DFT results

| crystal | symmetry | functional | computed band gap [eV] |
|---|---|---|---|
| CaPu2Se4 | I-42d | r²SCAN | 0.67 |